Computed values

crystal & space group & system & method & remark & result \\
\hline
rutile titanium(IV) oxide & P4$_{2}$/mnm & Os atom occupying a Ti lattice site, charge +1, spin 3/2, about D2h symmetry, nucleus: Ti with 6 O at 1.93 to 2.00 Å, 3.59 Å from the atom with the most spin, mean of 4 alike & r²SCAN on HSE06 geometries & not checked against measurements & ⁴⁷Ti QCC -18.9 MHz \\
gaseous S(OH)2 & - & name: dihydroxosulfur & binary-encounter-Bethe (BEB) theory on G0W0 levels//ωB97X-D3(BJ) & not checked against measurements & total electron impact ionisation cross-section at 70 eV 7.46 Å²; total electron impact ionisation cross-section at 100 eV 7.42 Å²; total electron impact ionisation cross-section at 200 eV 6.11 Å²; total electron impact ionisation cross-section at 500 eV 3.69 Å²; total electron impact ionisation cross-section at 1000 eV 2.27 Å² \\
near-interface Ga dangling bond with three N back-bonds at SiO$_{2}$ on both polar faces of Al$_{0.25}$Ga$_{0.75}$N & - & 0.6 Å into the Al0.25Ga0.75N from interface 1, the metal face, (0001), of Al0.25Ga0.75N against SiO2, total charge 0, reaction: among the atoms of Ga-H + H′2, a step that breaks Ga-H and H-H and forms Ga-O and H-H & HISS & one path at one site in one model; the H2 is bound to the site; the products have a lower arrangement; not checked against measurements & final-state energy E$_{FS}$ measured from the neutral passivated site and gas-phase H$_{2}$ at infinite separation 0.23 eV \\
hydrogen-terminated 4H-SiC(0001) with one Si-H bond per top-layer Si atom & - & etch step (*C)3Si• + XeF2(g) → (*C)3SiF + XeF(g) (the dangling bond taking F from XeF2), A$_{cell}$ = 0.98 nm² & r²SCAN+rVV10 & this method missed its lab check on barriers; no saddle was found; on the hexagonally stacked one of this polytype's two terraces; semilocal DFT tends to lower or remove radicals' barriers & activation energy relative to the start of the reaction path 0.00 eV; maximum energy increase from any state to any later state along the reaction path, counting desorption 0.13 eV \\
amorphous In-Ga oxide (In:Ga = 3:1) & - & In atom (bonded to 6 O; 2.94 Å from the defect) at an O vacancy holding two H (charge +2; as one H on metal and a hydroxyl; the missing O was bonded to 4 In; nearest metals In at 2.2 Å, In at 2.2 Å, In at 2.2 Å, In at 2.7 Å and In at 3.8 Å) & r2SCAN & such values missed their lab check, which had only other elements; a learned potential made the glass & ¹¹⁵In C_Q 165 MHz; asymmetry parameter of the nuclear quadrupole interaction 0.36 \\
a single Mo adatom on Cu(100) with Cr in a quarter of its top layer & - & - & transition-state theory on PBEsol & not checked against measurements; the search for paths was incomplete; a lower route may have been missed; a saddle lies slightly off the traced path; functionals disagree on its spin; the added element's arrangement is assumed & hop frequency per pathway in the easiest direction at 25 °C 7.5e-14 s⁻¹; hop frequency per pathway in the easiest direction at 100 °C 1.3e-08 s⁻¹; hop frequency per pathway in the easiest direction at 250 °C 0.013 s⁻¹; hop frequency per pathway in the easiest direction at 400 °C 26 s⁻¹ \\
α-quartz silicon(IV) oxide & P3$_{2}$21 & Tc atom occupying a Si lattice site, charge 0, spin 1/2, about C2 symmetry, nucleus: Si with 4 O at 1.61 to 1.62 Å, 3.16 Å from the atom with the most spin, mean of 2 alike & HSE06 & the ground state is unsure; the isotropic part lacks core polarization & ²⁹Si isotropic hyperfine coupling constant -19.2 MHz; ²⁹Si anisotropic hyperfine parameter b (with A∥ = a + 2b) -1.74 MHz \\
gaseous Ti(NHMe)(NMe2)3 & - & name: tris(dimethylamido)(methylamido)titanium & ωB97M-V//ωB97X-D3(BJ) & not checked against measurements & VIE 7.53 eV; adiabatic ionisation energy 6.82 eV; adiabatic electron affinity EA_ad 0.48 eV; VDE (anion) 1.01 eV \\
bare Co(0001) & - & surface Co atom (bonded to H and 9 Co, and to B of the adsorbate; 0.1 Å above the adsorbate-free surface's top heavy atom; one of 2 alike) beside the adsorbed product of the step BH3 → BH2* + H*, coverage 1.19 per nm² & RPBE ΔSCF on r²SCAN+rVV10 geometries & its lab check passed, but had no case like this; its calibration, in a metal, may not carry over; the product may have lower forms; about the mean of a spin-split line & Co 2p3/2 core-level binding energy relative to E$_{F}$ (calibrated against one experimental peak) 778.20 eV \\
non-crystalline In-Ga oxide of metal composition In:Ga = 2:1 & - & O atom (bonded to 3 In and 1 Ga at 1.96 to 2.41 Å), quenched sample no. 7, free of defects & LAK on r²SCAN geometries & such values missed their lab check; a learned potential made the glass & ¹⁷O quadrupole coupling C_Q (eQV_zz/h) 1.84 MHz \\
tetragonal SrTiO3 & I4/mcm & Hg on Ti's site, net spin 1 μB at charge -1 and 0 μB at charge -2 & DD-r²SCAN & one charge is never the lowest (negative U); depends on the cell's size; may include a distortion of the host itself; such values missed their lab check & reorganisation energy λ for q = -1, starting at the q = -2 equilibrium geometry 0.97 eV; Huang–Rhys S of the final charge state -1 after a vertical transition at the geometry of charge state -2 34; effective harmonic phonon energy of the q = -1 potential energy curve in the -1/-2 configuration coordinate diagram 21 meV; reorganisation energy λ for q = -2, starting at the q = -1 equilibrium geometry 1.10 eV; Huang–Rhys S of the final charge state -2 after a vertical transition at the geometry of charge state -1 38; effective harmonic phonon energy of the q = -2 potential energy curve in the -1/-2 configuration coordinate diagram 23 meV \\
the aqueous reaction H2O + GeF2(OH)(SiH3) → GeF2(OH)2 + SiH4 & - & undissociated molecules at 1 mol/L in pure water, no explicit solvent & PBE0-D3(BJ)/SMD//B3LYP-D4 & checked against only a few measurements & ΔG$_{rxn}$ at 25 °C 1.4 kJ/mol \\
a-InGaZnO$_{4}$ surface at a coverage of 6.9 OH/nm² & - & band of the symmetric Si-C stretch of CH3 bonded to Si (one mode per cell) at the reacting site before the step O-H* + O-SiMe2(NMe2)* → (O)2SiMe2* + HNMe2 (earlier: SiMe2(NMe2)2 binds at O-H and loses NMe2 as HNMe2), 1.2 nm² per periodic cell & rev-vdW-DF2 & one small patch, and a learned potential made the glass & ⟨d⟩ of the stretching bonds 1.868 Å \\
otherwise clean InN(10-10) & - & reaction C2H5* + H* → C2H6(g) (recombinative desorption) at two top atoms that face each other across a trough (In-C2H5 and N-H), 1.61 nm² cell & transition-state theory on RPBE//r²SCAN+rVV10 & r2SCAN+rVV10 missed its lab check on barriers; this method's largest rise lies between other states & lg(k/s⁻¹), path start → TS, at 400 °C 1.4; lg(k/s⁻¹), path start → TS, at 550 °C 3.5; lg(k/s⁻¹), path start → TS, at 700 °C 5.0 \\
a CuInP2S6-type monolayer of CuGaP2Se6 at the transition state of uniform reversal with its dipole opposite to the polar form's & - & the polar form is taken with its dipole pointing up, in an applied vertical field D/ε0, positive upward, atoms held fixed & PBEsol & not checked against measurements & energy relative to its polar form at 2 V/nm 46.91 meV per 10-atom cell \\
non-crystalline In-Zn oxide of metal composition In:Zn = 1:2 & - & Zn atom (bonded to 4 O and 1 H; to 4 O without the defect; 1.87 Å from the defect) at an O vacancy holding one H (charge +1; as H on metal; the missing O was bonded to 3 In and 2 Zn; nearest metals Zn at 1.9 Å, In at 2.1 Å, In at 2.5 Å, In at 2.7 Å and Zn at 2.7 Å) & r2SCAN & not checked against measurements; a learned potential made the glass; without the cell's charged background, about 0.2 eV higher per unit of positive charge; with the core hole its sign may differ & Zn 1s binding energy shift in the initial-state approximation, relative to the Zn mean in the pristine film 0.10 eV; ΔE$_{B}$(Zn 1s, initial state) with respect to the same site in the defect-free cell 0.06 eV \\
bare GaN (10-10) substrate & - & C atom (bonded to 3 H and Al; one of 2 alike) of intact adsorbed AlMe3, surface coverage 1.01 nm⁻² & PBEsol ΔSCF on r²SCAN+rVV10 geometries & its lab check passed, but had no case like this; partly dissociated, with a bond stretched by over 18%; at best metastable, as a reacted form is lower & C 1s BE (vs. E$_{vac}$ of the adsorbate-free surface, one-point calibration to experiment) 288.46 eV \\
non-crystalline In-Ga oxide of metal composition In:Ga = 1:2 & - & O atom (bonded to 1 In and 2 Ga; to 2 In and 1 Ga without the defect; 1.54 Å from the defect) at an O vacancy (charge +2; the missing O was bonded to 3 Ga; nearest metals Ga at 2.1 Å, Ga at 2.4 Å, Ga at 2.5 Å, In at 3.2 Å and Ga at 3.3 Å) & r2SCAN & not checked against measurements; a learned potential made the glass; without the cell's charged background, about 0.2 eV higher per unit of positive charge; with the core hole its sign may differ & O 1s binding energy shift in the initial-state approximation, relative to the O mean in the pristine film 0.26 eV; ΔE$_{B}$(O 1s, initial state) with respect to the same site in the defect-free cell 0.54 eV \\
α-AlF$_{3}$(01-12), five-coordinated site & - & ligand transfer F* + Hacac → acac* + HF, which hands acac to a top Al atom (originally bonded to 5 F), 1.92 nm² slab cell & r²SCAN+rVV10 & - & zero-point energy contribution to the adsorption energy prior to reaction 0.04 eV; change in zero-point energy from the separated reactants to the separated products -0.09 eV \\
polar o-phase (Pca21) HfO$_{2}$ (111) layer between two grounded Cr (111) contacts & - & 6-cation-plane slab, chromium in the bcc structure strained in plane to fit the ferroelectric, abrupt interfaces, no domain walls, polarization taken relative to the cubic CaF2-type phase & spin-polarized r²SCAN+rVV10 on geometries relaxed without spin & the same calculation in HSE06 missed its lab check; the electrode is strained by up to 5.6%; sensitive to spin & Schottky barrier for electrons Φ$_{Bn}$ (P away from the contact) 1.24 eV; φ$_{Bn}$ at the interface where P points from the film into the electrode 1.82 eV; hole Schottky barrier height with polarization pointing away from the interface 3.76 eV; hole barrier height for polarization directed toward the interface 3.18 eV \\
the reaction Mo(C6H6)2(g) + 2 SiH2I2(g) → MoSi2(s) + C6H6(g) + 3 C2H2(g) + 4 HI(g) & - & - & ωB97M-V with measured sublimation enthalpies and rev-vdW-DF2's formation energy of the solid & this method missed its lab check & 298 K reaction enthalpy 5.17 eV \\
Ga$_{2}$O$_{3}$ with an amorphous structure & - & one Ne atom, at one cell's bottleneck, in a ring of 4 Ga and 4 O atoms, centred 1.59 Å from the nearest atom of the undisturbed glass, closest contact Ne to O 2.20 Å & r²SCAN+rVV10 & a learned potential made the glass & site-to-site jump distance across the barrier 3.3 Å; greatest start-to-end displacement of an atom of the glass matrix in the activated hop 0.3 Å; activation energy for that single hop out of the shallower well (coarser computational settings) 1.24 eV; activation energy for that single hop out of the deeper well (coarser computational settings) 1.35 eV \\
HfB$_{2}$ (hafnium diboride) & P6/mmm & interstitial Mg diffusion & RPBE on r²SCAN geometries & not checked against measurements; may not be converged with the cell's size & solution energy at the highest saddle point, relative to bulk Mg 13.61 eV \\
the reaction N2H4* → 2 NH2* on Rh(211) precovered with 9.4 NH per nm² & - & 1.07 nm² cell & RPBE//rev-vdW-DF2 & the barrier may be too high, as the path starts above the reactants' lowest state; the layer rearranges into a higher form than its reference, and a lower one may exist; any barrier to entering the layer is left out & E$_{TS}$ − E(gas-phase reactant) 1.09 eV \\
AlH2Cp adsorbed on Al/Cu-terminated θ-CuAl2(101) & - & - & rev-vdW-DF2 & this method missed its lab check & formation energy (against AlH2Cp(g)) -1.54 eV; energy of formation from Al(s), CH$_{4}$(g) and H$_{2}$(g) 5.04 eV \\
single Os atom adsorbed on monolayer 1T-ZrS$_{2}$ & - & - & transition-state theory on r²SCAN+rVV10 & this method missed its lab check on barriers; a lower route may have been missed; assumes that the spin changes freely along the path; the prefactor is assumed, and may be tenfold off & hop frequency per pathway in the easiest direction at 25 °C 0.0080 s⁻¹; hop frequency per pathway in the easiest direction at 100 °C 9.8 s⁻¹; hop frequency per pathway in the easiest direction at 250 °C 36000 s⁻¹; hop frequency per pathway in the easiest direction at 400 °C 3.6e+06 s⁻¹ \\
amino-functionalized (001) facet of monoclinic-phase HfO$_{2}$, carrying 3.8 NH$_{2}$ bridges and 3.8 OH bridges per nm² & - & O atom (bonded to C, and to Hf of the surface; accepting an H bond from O) of intact adsorbed acetylacetone (enol), surface coverage 0.95 nm⁻² & r²SCAN ΔSCF on r²SCAN+rVV10 geometries & not checked against measurements; the surface is metastable, as it has a lower form; at best metastable, as a reacted form is lower & ΔBE(O 1s) relative to gas-phase acacH (O bonded to C) -0.35 eV; initial-state part of the O 1s shift (relative to O bonded to C in gaseous Hacac) 0.95 eV; ΔBE_fs(O 1s) relative to O bonded to C in gas-phase Hacac -1.30 eV \\
Si(100)-(2×1), with one H on each dimer atom & - & etch step I2(g) → I (held as an anion, near the surface but with no covalent bond to it) + I (on a further Si), with the surface's Si-Si parted, and Si-H formed (the first reaction of I2 near the Si-Si back bond of (*Si)SiI3; once the site has reacted with 2 HI), 1.18 nm² cell & HSE06-D3(BJ)//r²SCAN+rVV10 & its k-points omit Γ, so the gap may be too wide & calculated thin-slab bandgap (before the etch step, surface states included) 2.22 eV; highest occupied level of the slab relative to the vacuum level before reaction -5.77 eV; energy of the lowest unoccupied state of the initial slab, referenced to vacuum -3.55 eV; calculated gap between the highest occupied and lowest unoccupied levels of the thin slab with adsorbed products, including surface states 1.51 eV \\
fluorinated bixbyite In$_{2}$O$_{3}$(111) with 3.4 F/nm² & - & ligand transfer F* + Hacac → acac* + HF, which hands acac to a top In atom (originally bonded to 3 O and 3 F), 1.78 nm² slab cell & rev-vdW-DF2//r²SCAN+rVV10 & not checked against measurements; the reagent may bind far more strongly at the surface's O & adsorption energy before reaction (negative if bound) -0.69 eV \\
Si–Si bond scission in SiF$_{3}$-SiF$_{3}$ (Si cluster model) by aqueous OH⁻ & - & plus 3 explicit H2O, etchant conc. 1 M, proceeding associatively & ωB97M-V/C-PCM//B3LYP-D4 & this method missed its lab check; the change with temperature is unreliable & log₁₀(k$_{TST}$/s⁻¹) per bond (80 °C, [etchant] = 1 M) 4.7 \\
symmetric Σ5 [001] tilt grain boundary on the (210) plane of CsCl-type RuAl containing Ti in place of Al & - & with 0.84 solute atoms per square nanometre & r2SCAN & not checked against measurements; the solute's site lies off the boundary plane & minimum E$_{seg}$ with respect to an equivalent bulk RuAl site (negative if bound) 0.00 eV \\
transition state in the aqueous oxidation of the Ge-Ge bond of GeH3-GeH3 (a cluster model of germanium) by H2O2 & - & 3 further explicit waters, etchant at 1 mol/L, one-step oxidation; at this point: 2 Ge-O bonds form, Ge-Ge breaks and O-O breaks & B3LYP-D4/C-PCM & - & Ge–Ge distance to the leaving group 2.537 Å; magnitude of the imaginary vibrational frequency 497 cm⁻¹; length of the forming Ge–O bond 2.409 Å; bond angle between the attacking and departing groups 55 deg \\